Relaxed structures from a DFT study of As on Ge's site next to P on Ge's site in Ge (Fd-3m)

They can include metastable forms and reference structures, such as a clean host or a free molecule. Learned potentials proposed many of the starting structures, and made any amorphous part.

A periodic cell (AsGe214P, charge +2), relaxed in HSE06:
216
Lattice="-16.9712 0.0001 0 -0.0001 16.9732 0 0 0 -16.9735" pbc="T T T"
Ge -16.258 0.717 -16.26
Ge -10.607 0.707 -16.266
Ge -4.95 0.71 -16.268
Ge -13.433 3.535 -16.267
Ge -7.778 3.536 -16.266
Ge -2.123 3.533 -16.264
Ge -16.264 6.348 -16.266
Ge -10.606 6.363 -16.267
Ge -4.955 6.36 -16.256
Ge -13.419 9.194 -16.266
Ge -7.788 9.188 -16.26
Ge -10.604 12.025 -16.264
Ge -4.956 12.003 -16.275
Ge -13.431 14.857 -16.256
Ge -7.781 14.852 -16.268
Ge -2.101 14.858 -16.275
Ge -2.173 9.172 -16.245
Ge -16.243 12.074 -16.245
Ge -12.019 2.122 -14.851
Ge -6.366 2.122 -14.851
Ge -9.193 4.948 -14.851
Ge -3.536 4.946 -14.852
Ge -0.679 7.783 -14.855
Ge -14.853 10.58 -14.855
Ge -12.017 13.438 -14.852
Ge -6.358 13.447 -14.859
Ge -9.193 16.268 -14.851
Ge -3.546 16.26 -14.859
Ge -0.708 2.123 -14.849
Ge -14.844 4.944 -14.846
Ge -12.015 7.774 -14.846
Ge -6.37 7.777 -14.85
Ge -9.194 10.609 -14.849
Ge -3.546 10.629 -14.831
Ge -0.728 13.448 -14.831
Ge -14.848 16.272 -14.85
Ge -13.432 0.71 -13.434
Ge -7.78 0.709 -13.437
Ge -2.12 0.701 -13.444
Ge -16.265 3.535 -13.435
Ge -10.606 3.536 -13.436
Ge -4.952 3.535 -13.436
Ge -13.433 6.363 -13.435
Ge -7.781 6.362 -13.434
Ge -2.13 6.374 -13.446
Ge -16.264 9.194 -13.42
Ge -10.606 9.194 -13.435
Ge -4.955 9.183 -13.433
Ge -13.444 12.032 -13.446
Ge -7.772 12.022 -13.444
Ge -2.123 12.024 -13.416
Ge -16.253 14.857 -13.433
Ge -10.606 14.853 -13.436
Ge -4.951 14.853 -13.435
Ge -14.849 2.122 -12.021
Ge -9.193 2.122 -12.022
Ge -3.536 2.118 -12.026
Ge -12.019 4.949 -12.021
Ge -6.365 4.949 -12.022
Ge -0.706 4.956 -12.029
Ge -14.844 7.774 -12.017
Ge -9.193 7.779 -12.021
Ge -3.536 7.779 -12.019
Ge -12.027 10.607 -12.029
Ge -6.364 10.611 -12.023
Ge -0.707 10.608 -12.011
Ge -14.85 13.438 -12.019
Ge -9.189 13.438 -12.026
Ge -3.542 13.443 -12.015
Ge -12.02 16.267 -12.022
Ge -6.367 16.269 -12.022
Ge -0.71 16.266 -12.023
Ge -16.264 0.707 -10.609
Ge -10.607 0.709 -10.608
Ge -4.951 0.709 -10.609
Ge -13.434 3.536 -10.608
Ge -7.78 3.536 -10.608
Ge -2.123 3.537 -10.61
Ge -16.265 6.363 -10.607
Ge -10.606 6.364 -10.608
Ge -4.952 6.363 -10.607
Ge -13.433 9.194 -10.607
Ge -7.778 9.194 -10.609
Ge -2.123 9.192 -10.605
Ge -16.262 12.025 -10.605
Ge -10.608 12.024 -10.61
Ge -4.953 12.023 -10.607
Ge -13.434 14.853 -10.607
Ge -7.781 14.852 -10.609
Ge -2.122 14.855 -10.607
Ge -12.02 2.122 -9.195
Ge -6.365 2.123 -9.195
Ge -0.708 2.118 -9.19
Ge -14.849 4.948 -9.195
Ge -9.193 4.95 -9.195
Ge -3.536 4.954 -9.191
Ge -12.019 7.779 -9.195
Ge -6.366 7.779 -9.194
Ge -0.708 7.777 -9.196
Ge -14.847 10.609 -9.196
Ge -9.189 10.609 -9.19
Ge -3.539 10.608 -9.197
Ge -12.025 13.438 -9.191
Ge -6.367 13.438 -9.195
Ge -0.707 13.44 -9.197
Ge -14.849 16.268 -9.194
Ge -9.194 16.267 -9.195
Ge -3.536 16.269 -9.195
Ge -13.435 0.709 -7.781
Ge -7.781 0.71 -7.782
Ge -2.124 0.698 -7.77
Ge -16.264 3.536 -7.779
Ge -10.607 3.536 -7.781
Ge -4.951 3.537 -7.782
Ge -13.432 6.362 -7.783
Ge -7.78 6.364 -7.781
Ge -2.12 6.372 -7.773
Ge -16.258 9.188 -7.789
Ge -10.607 9.194 -7.779
Ge -4.951 9.195 -7.782
Ge -13.442 12.022 -7.773
Ge -7.769 12.025 -7.77
Ge -2.123 12.024 -7.79
Ge -16.266 14.852 -7.782
Ge -10.608 14.852 -7.782
Ge -4.957 14.859 -7.787
Ge -14.849 2.122 -6.367
Ge -9.194 2.123 -6.366
Ge -3.536 2.123 -6.368
Ge -12.02 4.949 -6.366
Ge -6.367 4.949 -6.368
Ge -0.71 4.951 -6.365
Ge -14.848 7.778 -6.371
Ge -9.193 7.779 -6.367
Ge -3.546 7.786 -6.359
Ge -12.022 10.611 -6.365
Ge -6.351 10.601 -6.352
Ge -0.705 10.606 -6.387
Ge -14.857 13.448 -6.359
Ge -9.194 13.438 -6.368
Ge -3.538 13.44 -6.383
Ge -12.02 16.269 -6.368
Ge -6.368 16.27 -6.369
Ge -0.7 16.253 -6.352
Ge -16.266 0.71 -4.951
Ge -10.608 0.709 -4.952
Ge -4.957 0.715 -4.958
Ge -13.434 3.535 -4.952
Ge -7.78 3.537 -4.952
Ge -2.122 3.535 -4.954
Ge -16.253 6.36 -4.956
Ge -10.606 6.363 -4.952
Ge -4.951 6.362 -4.952
Ge -13.431 9.183 -4.956
Ge -7.781 9.195 -4.951
Ge -2.101 9.202 -4.957
Ge -16.272 12.003 -4.957
Ge -10.605 12.023 -4.954
Ge -13.433 14.853 -4.952
Ge -7.786 14.859 -4.958
Ge -4.942 12.054 -4.943
Ge -2.153 14.843 -4.943
Ge -12.025 2.118 -3.537
Ge -6.367 2.123 -3.537
Ge -0.707 2.125 -3.539
Ge -14.849 4.947 -3.537
Ge -3.542 4.942 -3.543
Ge -9.189 4.954 -3.537
Ge -12.017 7.779 -3.537
Ge -6.358 7.786 -3.547
Ge -0.728 7.759 -3.547
Ge -14.829 10.629 -3.547
Ge -9.196 10.608 -3.539
Ge -3.523 10.61 -3.524
Ge -12.013 13.444 -3.543
Ge -6.382 13.44 -3.539
Ge -0.709 13.424 -3.523
Ge -14.857 16.26 -3.547
Ge -9.194 16.269 -3.537
Ge -3.538 16.284 -3.539
Ge -16.243 9.172 -2.173
Ge -4.942 14.843 -2.153
Ge -13.442 0.701 -2.121
Ge -7.769 0.698 -2.124
Ge -2.123 0.717 -2.123
Ge -16.262 3.533 -2.124
Ge -10.608 3.537 -2.123
Ge -4.953 3.535 -2.122
Ge -2.123 6.344 -2.123
Ge -13.444 6.374 -2.131
Ge -7.772 6.372 -2.121
Ge -10.604 9.192 -2.124
Ge -4.956 9.202 -2.102
Ge -13.415 12.024 -2.123
Ge -7.789 12.024 -2.123
P -2.124 12.025 -2.124
Ge -16.272 14.858 -2.102
Ge -10.606 14.855 -2.122
Ge -14.847 2.123 -0.708
Ge -9.189 2.118 -0.708
Ge -3.539 2.125 -0.707
Ge -0.707 4.939 -0.707
Ge -12.027 4.956 -0.706
Ge -6.364 4.951 -0.71
Ge -14.853 7.783 -0.679
Ge -9.194 7.777 -0.708
Ge -3.546 7.759 -0.728
Ge -12.01 10.608 -0.707
Ge -6.386 10.606 -0.705
As -0.735 10.636 -0.736
Ge -14.829 13.448 -0.728
Ge -9.196 13.44 -0.707
Ge -3.523 13.424 -0.709
Ge -12.022 16.266 -0.71
Ge -6.351 16.253 -0.7
Ge -0.705 16.288 -0.705

A periodic cell (AsGe214P, charge +1, net moment 0.5 μB), relaxed in HSE06:
216
Lattice="-16.9712 0.0001 0 -0.0001 16.9732 0 0 0 -16.9735" pbc="T T T"
Ge -16.263 0.706 -16.265
Ge -10.612 0.701 -16.271
Ge -4.957 0.708 -16.272
Ge -13.431 3.529 -16.266
Ge -7.772 3.541 -16.271
Ge -2.122 3.534 -16.267
Ge -16.252 6.344 -16.254
Ge -10.599 6.36 -16.266
Ge -4.934 6.378 -16.265
Ge -13.415 9.182 -16.254
Ge -7.778 9.193 -16.265
Ge -2.035 9.196 -16.268
Ge -16.267 11.936 -16.269
Ge -10.605 12.023 -16.267
Ge -4.925 11.996 -16.281
Ge -13.449 14.836 -16.265
Ge -2.095 14.827 -16.281
Ge -7.779 14.858 -16.272
Ge -12.017 2.114 -14.85
Ge -6.359 2.123 -14.852
Ge -0.706 2.118 -14.852
Ge -9.185 4.946 -14.85
Ge -3.531 4.95 -14.851
Ge -6.358 7.779 -14.853
Ge -9.189 10.608 -14.852
Ge -3.496 10.592 -14.868
Ge -12.02 13.432 -14.851
Ge -6.343 13.436 -14.875
Ge -0.691 13.397 -14.868
Ge -3.535 16.245 -14.875
Ge -14.85 16.26 -14.853
Ge -9.194 16.261 -14.853
Ge -14.839 4.933 -14.842
Ge -12.004 7.769 -14.842
Ge -0.676 7.761 -14.834
Ge -14.832 10.577 -14.835
Ge -2.125 0.696 -13.452
Ge -4.934 9.193 -13.45
Ge -7.767 12.027 -13.452
Ge -16.263 14.836 -13.451
Ge -13.436 0.703 -13.438
Ge -7.781 0.71 -13.444
Ge -16.264 3.529 -13.432
Ge -10.605 3.534 -13.438
Ge -4.95 3.539 -13.438
Ge -13.431 6.361 -13.433
Ge -7.774 6.366 -13.438
Ge -2.119 6.366 -13.438
Ge -16.253 9.183 -13.416
Ge -10.6 9.194 -13.432
Ge -13.436 12.021 -13.438
Ge -2.12 12.021 -13.435
Ge -4.947 14.849 -13.444
Ge -10.61 14.852 -13.438
Ge -14.848 2.114 -12.019
Ge -9.191 2.12 -12.023
Ge -3.533 2.117 -12.03
Ge -12.017 4.946 -12.019
Ge -6.361 4.949 -12.022
Ge -0.703 4.953 -12.026
Ge -14.839 7.769 -12.007
Ge -9.185 7.778 -12.019
Ge -3.531 7.778 -12.023
Ge -12.023 10.604 -12.026
Ge -6.353 10.61 -12.035
Ge -0.704 10.605 -12.019
Ge -14.848 13.432 -12.023
Ge -9.188 13.435 -12.03
Ge -3.534 13.436 -12.024
Ge -12.02 16.263 -12.022
Ge -6.365 16.267 -12.033
Ge -0.709 16.255 -12.035
Ge -16.269 0.701 -10.613
Ge -10.608 0.708 -10.609
Ge -4.954 0.709 -10.616
Ge -13.437 3.534 -10.606
Ge -7.779 3.537 -10.609
Ge -2.124 3.547 -10.618
Ge -16.264 6.361 -10.601
Ge -10.605 6.366 -10.606
Ge -4.95 6.367 -10.611
Ge -13.431 9.194 -10.6
Ge -7.772 9.199 -10.613
Ge -2.122 9.195 -10.606
Ge -16.265 12.023 -10.606
Ge -10.617 12.026 -10.619
Ge -4.951 12.024 -10.61
Ge -13.437 14.851 -10.611
Ge -7.78 14.856 -10.616
Ge -2.123 14.852 -10.61
Ge -12.02 2.12 -9.193
Ge -6.363 2.122 -9.195
Ge -0.706 2.137 -9.21
Ge -14.848 4.947 -9.187
Ge -9.191 4.95 -9.193
Ge -3.533 4.957 -9.19
Ge -12.017 7.778 -9.187
Ge -6.359 7.78 -9.196
Ge -0.706 7.78 -9.191
Ge -14.85 10.608 -9.191
Ge -9.208 10.607 -9.21
Ge -3.536 10.608 -9.193
Ge -12.028 13.435 -9.19
Ge -6.367 13.441 -9.201
Ge -0.707 13.438 -9.193
Ge -14.85 16.261 -9.196
Ge -9.193 16.266 -9.195
Ge -3.539 16.269 -9.201
Ge -13.443 0.71 -7.782
Ge -7.779 0.708 -7.78
Ge -2.13 0.736 -7.808
Ge -16.269 3.542 -7.773
Ge -10.608 3.537 -7.78
Ge -4.954 3.544 -7.781
Ge -13.436 6.366 -7.775
Ge -7.781 6.372 -7.782
Ge -2.125 6.38 -7.768
Ge -16.264 9.194 -7.778
Ge -10.612 9.199 -7.773
Ge -4.957 9.2 -7.78
Ge -13.45 12.027 -7.768
Ge -7.808 12.032 -7.808
Ge -2.131 12.033 -7.78
Ge -16.27 14.859 -7.78
Ge -10.615 14.856 -7.781
Ge -4.951 14.853 -7.784
Ge -14.85 2.123 -6.361
Ge -9.193 2.122 -6.365
Ge -3.539 2.128 -6.369
Ge -12.02 4.949 -6.362
Ge -6.365 4.96 -6.366
Ge -0.709 4.962 -6.354
Ge -14.85 7.78 -6.36
Ge -9.194 7.78 -6.361
Ge -12.033 10.61 -6.354
Ge -6.405 10.613 -6.406
Ge -0.709 10.611 -6.373
Ge -9.199 13.441 -6.369
Ge -3.541 13.442 -6.358
Ge -12.031 16.267 -6.366
Ge -6.364 16.266 -6.366
Ge -0.712 16.307 -6.406
Ge -3.535 7.802 -6.345
Ge -14.872 13.436 -6.345
Ge -16.27 0.708 -4.957
Ge -10.615 0.709 -4.954
Ge -4.951 0.712 -4.951
Ge -13.437 3.539 -4.95
Ge -7.78 3.544 -4.954
Ge -2.123 3.538 -4.951
Ge -10.609 6.366 -4.95
Ge -7.779 9.2 -4.957
Ge -10.609 12.024 -4.951
Ge -4.993 12.012 -4.993
Ge -7.783 14.852 -4.951
Ge -2.111 14.894 -4.993
Ge -16.263 6.378 -4.934
Ge -4.947 6.372 -4.948
Ge -13.449 9.193 -4.934
Ge -2.095 9.209 -4.926
Ge -16.279 11.996 -4.926
Ge -13.442 14.849 -4.948
Ge -3.563 10.63 -3.564
Ge -0.728 13.465 -3.564
Ge -12.027 2.117 -3.535
Ge -6.367 2.128 -3.54
Ge -0.707 2.12 -3.537
Ge -14.848 4.95 -3.532
Ge -9.188 4.957 -3.534
Ge -3.534 4.951 -3.535
Ge -12.02 7.778 -3.532
Ge -6.344 7.801 -3.536
Ge -0.691 7.795 -3.497
Ge -14.865 10.592 -3.497
Ge -9.191 10.608 -3.537
Ge -12.021 13.436 -3.535
Ge -6.357 13.442 -3.542
Ge -14.871 16.246 -3.536
Ge -9.199 16.269 -3.54
Ge -3.54 16.258 -3.542
P -2.776 12.677 -2.777
Ge -13.45 0.697 -2.125
Ge -7.808 0.737 -2.13
Ge -2.131 0.708 -2.131
Ge -16.265 3.534 -2.121
Ge -10.617 3.547 -2.124
Ge -4.951 3.538 -2.123
Ge -13.436 6.366 -2.119
Ge -7.767 6.38 -2.125
Ge -2.12 6.363 -2.119
Ge -10.605 9.195 -2.122
Ge -4.926 9.209 -2.095
Ge -13.434 12.021 -2.119
Ge -7.779 12.032 -2.131
Ge -16.278 14.828 -2.095
Ge -10.609 14.852 -2.123
Ge -4.993 14.895 -2.11
Ge -16.267 9.197 -2.034
As -0.804 10.704 -0.803
Ge -14.849 2.118 -0.707
Ge -9.208 2.137 -0.707
Ge -3.536 2.12 -0.708
Ge -0.704 4.946 -0.705
Ge -12.023 4.953 -0.703
Ge -6.353 4.962 -0.709
Ge -14.832 7.762 -0.677
Ge -9.189 7.779 -0.707
Ge -3.496 7.794 -0.692
Ge -12.017 10.605 -0.705
Ge -6.372 10.61 -0.71
Ge -14.865 13.398 -0.692
Ge -9.191 13.438 -0.708
Ge -3.563 13.464 -0.73
Ge -12.033 16.255 -0.709
Ge -6.405 16.307 -0.713
Ge -0.709 16.274 -0.71

A periodic cell (AsGe214P), relaxed in HSE06:
216
Lattice="-16.9712 0.0001 0 -0.0001 16.9732 0 0 0 -16.9735" pbc="T T T"
Ge -16.263 0.704 -16.265
Ge -10.608 0.695 -16.27
Ge -4.949 0.702 -16.273
Ge -13.424 3.52 -16.263
Ge -7.766 3.537 -16.27
Ge -2.119 3.533 -16.265
Ge -10.591 6.354 -16.263
Ge -4.929 6.385 -16.27
Ge -7.775 9.193 -16.265
Ge -10.604 12.021 -16.265
Ge -4.907 12.009 -16.311
Ge -13.456 14.83 -16.27
Ge -2.108 14.808 -16.311
Ge -7.773 14.85 -16.273
Ge -16.244 6.332 -16.246
Ge -2.023 9.14 -16.213
Ge -13.403 9.174 -16.246
Ge -16.211 11.924 -16.213
Ge -6.356 2.119 -14.854
Ge -0.706 2.116 -14.851
Ge -3.529 4.954 -14.852
Ge -6.356 7.781 -14.853
Ge -9.188 10.607 -14.851
Ge -3.49 10.596 -14.879
Ge -12.024 13.43 -14.852
Ge -6.332 13.43 -14.883
Ge -0.695 13.391 -14.879
Ge -3.529 16.234 -14.883
Ge -14.852 16.258 -14.853
Ge -9.19 16.258 -14.854
Ge -12.014 2.107 -14.847
Ge -14.834 4.924 -14.836
Ge -9.179 4.943 -14.847
Ge -0.666 7.724 -14.796
Ge -11.994 7.763 -14.836
Ge -14.795 10.567 -14.797
Ge -2.122 0.688 -13.455
Ge -4.929 9.197 -13.458
Ge -7.759 12.024 -13.455
Ge -16.268 14.83 -13.458
Ge -13.434 0.696 -13.436
Ge -7.778 0.707 -13.445
Ge -16.26 3.52 -13.426
Ge -10.602 3.531 -13.436
Ge -4.946 3.537 -13.442
Ge -2.114 6.338 -13.41
Ge -13.426 6.356 -13.428
Ge -7.767 6.363 -13.436
Ge -16.244 9.174 -13.405
Ge -10.591 9.19 -13.426
Ge -13.409 12.015 -13.411
Ge -2.116 12.017 -13.437
Ge -10.608 14.847 -13.442
Ge -4.944 14.846 -13.446
Ge -14.845 2.108 -12.015
Ge -9.189 2.118 -12.023
Ge -3.531 2.116 -12.035
Ge -12.014 4.943 -12.016
Ge -6.356 4.949 -12.021
Ge -0.699 4.933 -12.005
Ge -14.834 7.763 -11.996
Ge -9.179 7.775 -12.015
Ge -3.529 7.78 -12.026
Ge -12.004 10.6 -12.005
Ge -6.35 10.607 -12.036
Ge -0.702 10.603 -12.019
Ge -14.85 13.43 -12.026
Ge -9.188 13.432 -12.035
Ge -3.533 13.434 -12.027
Ge -12.02 16.258 -12.021
Ge -6.364 16.265 -12.035
Ge -0.706 16.252 -12.036
Ge -16.268 0.695 -10.609
Ge -10.608 0.706 -10.61
Ge -4.953 0.711 -10.621
Ge -13.435 3.531 -10.603
Ge -7.777 3.537 -10.61
Ge -2.123 3.533 -10.605
Ge -16.26 6.354 -10.592
Ge -10.602 6.364 -10.603
Ge -4.946 6.37 -10.61
Ge -13.424 9.19 -10.592
Ge -7.766 9.198 -10.609
Ge -2.119 9.192 -10.606
Ge -16.262 12.021 -10.606
Ge -10.604 12.024 -10.605
Ge -4.949 12.023 -10.612
Ge -13.44 14.847 -10.61
Ge -7.783 14.855 -10.621
Ge -2.122 14.85 -10.612
Ge -12.021 2.118 -9.191
Ge -6.363 2.125 -9.197
Ge -0.705 2.129 -9.201
Ge -14.845 4.943 -9.18
Ge -9.189 4.95 -9.191
Ge -3.531 4.963 -9.189
Ge -12.014 7.775 -9.18
Ge -6.356 7.782 -9.191
Ge -0.706 7.779 -9.189
Ge -14.849 10.607 -9.189
Ge -9.2 10.606 -9.201
Ge -3.536 10.609 -9.195
Ge -12.033 13.433 -9.189
Ge -6.373 13.44 -9.209
Ge -0.708 13.438 -9.195
Ge -14.852 16.258 -9.191
Ge -9.196 16.265 -9.197
Ge -3.539 16.275 -9.209
Ge -13.443 0.707 -7.779
Ge -7.783 0.712 -7.785
Ge -2.13 0.73 -7.802
Ge -16.268 3.537 -7.768
Ge -10.608 3.538 -7.778
Ge -4.953 3.549 -7.784
Ge -13.434 6.363 -7.768
Ge -7.778 6.372 -7.779
Ge -2.123 6.383 -7.761
Ge -16.263 9.193 -7.776
Ge -10.608 9.198 -7.767
Ge -4.949 9.2 -7.774
Ge -13.453 12.024 -7.761
Ge -7.801 12.032 -7.802
Ge -2.127 12.028 -7.782
Ge -16.27 14.851 -7.774
Ge -10.62 14.855 -7.784
Ge -4.963 14.864 -7.802
Ge -14.852 2.119 -6.357
Ge -9.196 2.125 -6.364
Ge -3.539 2.136 -6.374
Ge -12.02 4.949 -6.357
Ge -6.363 4.963 -6.364
Ge -0.706 4.964 -6.351
Ge -14.851 7.781 -6.357
Ge -9.19 7.782 -6.357
Ge -12.034 10.607 -6.351
Ge -6.399 10.615 -6.4
Ge -0.71 10.611 -6.369
Ge -9.207 13.44 -6.374
Ge -3.553 13.454 -6.39
Ge -12.034 16.265 -6.364
Ge -6.371 16.273 -6.372
Ge -0.714 16.301 -6.4
Ge -3.529 7.81 -6.333
Ge -14.881 13.43 -6.333
Ge -10.62 0.712 -4.954
Ge -4.963 0.73 -4.963
Ge -7.783 3.549 -4.954
Ge -5.011 12.056 -5.011
Ge -7.801 14.864 -4.963
Ge -2.155 14.913 -5.012
Ge -16.27 0.702 -4.95
Ge -13.44 3.537 -4.946
Ge -2.122 3.54 -4.949
Ge -16.268 6.385 -4.929
Ge -10.608 6.37 -4.946
Ge -4.944 6.374 -4.945
Ge -13.456 9.198 -4.929
Ge -7.773 9.2 -4.949
Ge -2.108 9.239 -4.907
Ge -16.309 12.01 -4.908
Ge -10.611 12.023 -4.949
Ge -13.445 14.846 -4.945
Ge -3.587 10.716 -3.587
Ge -6.389 13.454 -3.553
Ge -0.815 13.489 -3.588
Ge -3.553 16.291 -3.553
Ge -12.033 2.117 -3.532
Ge -6.373 2.136 -3.539
Ge -0.708 2.122 -3.537
Ge -14.85 4.954 -3.529
Ge -9.187 4.963 -3.532
Ge -3.533 4.954 -3.533
Ge -12.024 7.78 -3.529
Ge -6.332 7.81 -3.529
Ge -0.695 7.807 -3.49
Ge -14.877 10.597 -3.49
Ge -9.194 10.609 -3.537
Ge -12.025 13.434 -3.533
Ge -14.881 16.234 -3.529
Ge -9.207 16.275 -3.539
P -2.383 12.285 -2.384
Ge -5.011 14.912 -2.155
Ge -13.453 0.688 -2.123
Ge -7.801 0.73 -2.131
Ge -2.127 0.709 -2.127
Ge -16.262 3.533 -2.12
Ge -10.604 3.533 -2.123
Ge -4.949 3.54 -2.122
Ge -13.409 6.338 -2.114
Ge -7.759 6.383 -2.123
Ge -2.116 6.364 -2.116
Ge -10.604 9.192 -2.12
Ge -4.907 9.239 -2.108
Ge -13.435 12.017 -2.116
Ge -7.781 12.028 -2.127
Ge -16.309 14.808 -2.109
Ge -10.611 14.85 -2.122
Ge -16.211 9.141 -2.023
Ge -3.587 13.488 -0.815
Ge -14.849 2.117 -0.706
Ge -9.2 2.129 -0.705
Ge -3.536 2.122 -0.708
Ge -12.004 4.933 -0.699
Ge -0.702 4.946 -0.702
Ge -6.35 4.964 -0.706
Ge -14.794 7.724 -0.666
Ge -9.188 7.779 -0.706
Ge -3.49 7.807 -0.695
Ge -12.017 10.603 -0.702
Ge -6.368 10.611 -0.71
As -0.695 10.595 -0.695
Ge -14.877 13.391 -0.696
Ge -9.194 13.438 -0.708
Ge -12.035 16.252 -0.706
Ge -6.399 16.301 -0.714
Ge -0.71 16.27 -0.71
